{"formula": "the gas-phase ion-pair formation e⁻ + Ir(CO)2(NO) → Ir(CO)2⁻ + NO⁺ + e⁻", "xc": "ωB97M-V//ωB97X-D3(BJ)", "remark": "not checked against measurements", "thermochemical threshold energy at 0 K [eV]": 9.42}
{"formula": "amorphous indium-zinc oxide (1:3 In:Zn)", "case": "O atom (neighbours Zn at 1.97 Å (which has 4 O), Zn at 1.99 Å (4 O), Zn at 1.99 Å (4 O), In at 2.16 Å (5 O)), no defects, quench #1", "xc": "r2SCAN ΔSCF", "remark": "not checked against measurements; a learned potential made the glass", "core-level O 1s binding-energy shift (relative to its element's mean in the defect-free film) [eV]": 0.48}
{"formula": "dissociation of adsorbed Al(CH3) into Al* and CH3* on Al/Rh-terminated RhAl(110)", "xc": "r2SCAN+rVV10//rev-vdW-DF2", "remark": "the same calculation in rev-vdW-DF2 missed its lab check", "activation barrier from the adsorbed reactant [eV]": 1.58}
{"formula": "AlMe2Cl adsorbed on α-cristobalite SiO2(101) with 4.9 OCH3 per nm²", "case": "adsorbed without dissociation, 0.61/nm²", "xc": "RPA+rSE@PBEsol//r2SCAN+rVV10", "remark": "not checked against measurements; distant slab atoms move, so it may depend on the cell's size; counts from the monomer, though the vapour can be largely dimers; at best metastable, as a reacted form is lower in r2SCAN+rVV10", "adsorption energy (negative if bound) [eV]": -1.24}
{"formula": "a-Si2N2O (NH2: 1.7 nm⁻², OH: 3.4 nm⁻², NH: 3.4 nm⁻²)", "case": "reaction O-H* + MoCl5 → O-MoCl4* + HCl, A = 1.18 nm² per cell", "xc": "rev-vdW-DF2//r2SCAN+rVV10", "remark": "r2SCAN+rVV10 missed its lab check on barriers; its edge-sharing tetrahedra may be unusually reactive; one patch of a glass that a learned potential made; the products lie above the transition state; the saddle may be that of another motion; the slab has a lower form", "transition-state energy (relative to the separated reactants) [eV]": -0.72, "largest barrier from a minimum on the path itself [eV]": 1.11}
{"formula": "amorphous gallium-zinc oxide (1:2 Ga:Zn)", "case": "metal with a share of the trapped electrons at an O vacancy holding one H (charge -1; with two electrons trapped on metals)", "xc": "LAK on r2SCAN geometries", "remark": "such values missed their lab check; a learned potential made the glass; some sites include a lasting rearrangement of the glass; most sites are probably less stable than at charge +1", "size of the quadrupole coupling C_Q of ⁷¹Ga (mean over 4 sites where that is Ga) [MHz]": 26.6, "size of the quadrupole coupling C_Q of ⁷¹Ga (lowest of 4 sites where that is Ga) [MHz]": 20.8, "size of the quadrupole coupling C_Q of ⁷¹Ga (highest of 4 sites where that is Ga) [MHz]": 34.0, "scatter (1σ) of the size of the quadrupole coupling C_Q of ⁷¹Ga (over 4 sites where that is Ga) [MHz]": 5.5}
{"formula": "reaction Rh(C2H4)2(acac)* → Rh(CH3C(O)CHC(CH2)O)(C2H4)2* + H* on Rh(111) precovered with 23.5 B per nm²", "case": "1.57 nm² cell, acac: acetylacetonate", "xc": "harmonic transition-state theory on optB88-vdW//rev-vdW-DF2", "remark": "the same calculation in rev-vdW-DF2 missed its lab check on clean surfaces' barriers; the surface itself rearranges; the layer rearranges into a lower form than its reference; the layer has a lower arrangement that the search missed; the search may have missed a lower arrangement of the layer", "log10 of the backward rate constant in s⁻¹ (300 °C, per site at unit coverages)": -13.5}
{"formula": "gaseous Cu2(C10H19N2)2 in the saturated vapor over solid Cu2(C10H19N2)2 (C10H19N2 has SMILES CC(C)(C)N=C1CCC(C)(C)[N-]1)", "case": "crystalline molecular solid, P21/c symmetry, primitive-cell Z = 2", "xc": "PBE0-D4//rev-vdW-DF2", "remark": "the same calculation in rev-vdW-DF2 missed its lab check on differences between like compounds; melting and decomposition are ignored; this method overstates metal-organics' vapor pressures, on average over tenfold; a very soft mode may overstate the entropy and pressure", "mole fraction (at the temperature where the vapor pressure is 1 Torr)": 1}
{"formula": "bare Ru(0001) surface", "case": "reaction [C5H7O2]* + Ru(C6H6)(chd) → [C5H7O2]Ru(C6H6)* + chd (Ru(C6H6)(chd) = (benzene)(1,3-cyclohexadiene)ruthenium) at a full inhibitor layer of acetylacetone (enol) (bound by Hacac → C5H7O2* + ½ H2; 2.5 per nm²), A = 1.57 nm² per cell", "xc": "optB88-vdW//r2SCAN+rVV10", "remark": "not checked against measurements; from a constrained structure, not a true saddle", "transition-state energy (relative to the separated reactants) [eV]": 1.93, "activation barrier (from the adsorbed state) [eV]": 2.95}
{"formula": "gaseous BF3(OH2)", "case": "name: aquatrifluoroboron", "xc": "B2GP-PLYP-D3(BJ)//ωB97X-D3(BJ)", "remark": "not checked against measurements", "adiabatic ionization energy (the cation is in loosely held pieces) [eV]": 12.08, "adiabatic electron affinity (the anion is in loosely held pieces) [eV]": 0.15}
{"formula": "am-Al2O3 with a surface F concentration of 7.2 at./nm²", "case": "N atom (bonded to 2 C, and to Al of the surface) of intact adsorbed pyridine, adsorbed at an areal density of 0.90/nm²", "xc": "PBEsol ΔSCF on r2SCAN+rVV10 geometries", "remark": "not checked against measurements; one small patch, and a learned potential made the glass; the surface is metastable, as it has a lower form", "core-level N 1s binding-energy shift (relative to N bonded to 2 C in gaseous pyridine) [eV]": 2.11}
{"formula": "subsurface C_i beneath Al/Sc-terminated Al3Sc(111)", "case": "C areal density 1.1 nm⁻², energetically preferred site in the top 2.15 Å of the solid", "xc": "rev-vdW-DF2", "height of C above the clean surface's top atoms [Å]": -1.30, "distance from C to the nearest Al [Å]": 2.06, "distance from C to the nearest Sc [Å]": 2.13, "Bader charge of C [e]": -2.94}
{"formula": "4H-carborundum", "case": "Ca-for-C substitution, 4H polytype, hexagonal (h) C site, charge -1, 1 unpaired electron, Ca relaxed off the site, no free-carrier scattering, 1e20 defects/cm³, averaged over directions", "xc": "r2SCAN + T-matrix and Boltzmann transport", "remark": "this method missed its lab check on dopants that give free carriers; the defect's scattering is probably a little low; leaves out scattering by the defect's spin or reorientation; rough, as an atom is too loosely held to be harmonic; its structure depends on the supercell's size", "lattice thermal conductivity at 200 K [W/(m K)]": 226, "lattice thermal conductivity at 400 K [W/(m K)]": 111, "lattice thermal conductivity at 600 K [W/(m K)]": 79.2}
{"formula": "aqueous cleavage of the Ti-N bond of Ti(OH)3-NHTi(OH)3 (a cluster model of the oxidised surface of a nitride of Ti) by oxalic acid", "case": "3 additional explicit H₂O, etchant at 1 mol L⁻¹, path starting with binding of the new group at the metal center", "xc": "LC-ωPBE-D3(BJ)/SMD//B3LYP-D4", "remark": "this method missed its lab check; rough, as its top isn't a saddle; the metal has fewer neighbors than in many solids, so may react far more easily than its film; the metal may hold too few waters; ωB97M-V's barriers on metals are below measured ones; forms with a further bridge, which can be much lower, were left out", "Gibbs energy barrier at 25 °C (largest rise from the reactants or any minimum reached first) [kJ/mol]": 69.6, "log10 of the Eyring rate per bond in s⁻¹ (25 °C, 1 mol/L of etchant)": 0.6}
{"formula": "hydroxylated monoclinic HfO2(-111), with 2.3 terminal OH, 2.3 bridging OH and 2.3 H2O per nm²", "case": "O atom (in C2H3O2; bonded to C, and to Hf of the surface) of reacted acetic acid (split into C2H3O2 (on Hf) and H (on O)), coverage 0.76 per nm²", "xc": "PBEsol ΔSCF on r2SCAN+rVV10 geometries", "remark": "its lab check passed, but had no case like this; other products may be lower", "core-level O 1s binding energy (from the vacuum level of the adsorbate-free surface, calibrated to one measured line) [eV]": 536.68, "core-level O 1s binding-energy shift (relative to the substrate's own line) [eV]": 1.80}
{"formula": "gas-phase reaction GeBr4 + H2S → GeBr3(SH) + HBr", "xc": "r2SCAN-D4//PBE0-D3(BJ)", "remark": "not checked against measurements; the barrier from the reactants' complex may be much higher", "activation enthalpy at 298 K (one step, from separated reactants) [kJ/mol]": 108.0}
{"formula": "H-terminated Si(111) (one H per surface Si atom)", "case": "etch step (*Si)GeI3 → *SiI + GeI2(g) (GeI2 leaving), simulation cell of 1.15 nm²", "xc": "HSE06-D3(BJ)//r2SCAN+rVV10", "remark": "r2SCAN+rVV10 missed its lab check on desorption", "reaction energy (to the separated products) [eV]": 1.06}
{"formula": "acetylacetone (enol) adsorbed on a free monolayer of WSe2", "case": "adsorbed without dissociation, 0.66/nm²", "xc": "r2SCAN+rVV10", "remark": "not checked against measurements", "adsorption energy (negative if bound) [eV]": -0.53}
{"formula": "ZnO", "sg": "P63mc", "case": "O vacancy at the I1 stacking fault on (0001), charge 0", "xc": "PBEsol on r2SCAN geometries", "remark": "not checked against measurements", "segregation energy (on the site nearest the fault plane, negative if bound) [eV]": -0.013}
{"formula": "wurtzite-type AlN with gallium substituted on 16.7% of the cation sites", "case": "0 GPa, Al40Ga8N48 quasirandom supercell, single configuration", "xc": "HSE06 hybrid DFT", "longitudinal sound speed along c at open circuit [km/s]": 10.44}
{"formula": "otherwise H-covered GaN(0001)", "case": "reaction CH3* + H* → CH4(g) (recombinative desorption) at two neighbouring top atoms (B-CH3 and Ga-H), H on three top atoms in four, 1.05 nm² cell", "xc": "HSE06-D3(BJ)//r2SCAN+rVV10", "remark": "r2SCAN+rVV10 missed its lab check on barriers", "activation barrier (from an intermediate) [eV]": 2.47, "reverse barrier (from an intermediate) [eV]": 2.62}
{"formula": "a-InGaZnO4 model prepared by cooling at 270 K/ps", "case": "H atom (of a hydroxyl; nearest O at 0.983 and 2.11 Å; its O has Ga at 2.00 Å (which has 4 O), Zn at 2.04 Å (4 O), Zn at 2.10 Å (4 O)) at interstitial H (charge +1; as a hydroxyl; nearest metals Ga at 2.4 Å, Zn at 2.4 Å, Zn at 2.6 Å, Zn at 2.9 Å and Zn at 3.2 Å)", "xc": "LAK on r2SCAN geometries", "remark": "such values missed their lab check, which had only other elements; a learned potential made the glass", "quadrupole coupling C_Q of ²H [MHz]": 0.244, "field-gradient asymmetry η": 0.09}
{"formula": "the gas-phase dissociation SiPhF2 → SiF2 + Ph", "xc": "B2GP-PLYP-D3(BJ)//ωB97X-D3(BJ)", "remark": "not checked against measurements", "bond dissociation energy at 0 K [eV]": 2.28}
{"formula": "reaction Se(CF3)Cl(g) + e⁻ → SeCl⁻(g) + CF3⁺(g) + e⁻", "xc": "PBE0-D3(BJ)//ωB97X-D3(BJ)", "remark": "not checked against measurements", "thermochemical threshold energy at 0 K [eV]": 9.15}